Simulation summary

formula, system, theory, remark, ¹⁷O quadrupolar coupling constant C_Q [MHz]
"InGaZnO4 (amorphous, low density, 4.75 g/cm³)", "O atom (bonded to 1 In, 1 Ga and 1 Zn at 1.83 to 2.15 Å), defect-free, quenched sample 3", HSE06 on r2SCAN geometries, such values missed their lab check; a learned potential made the glass, 4.27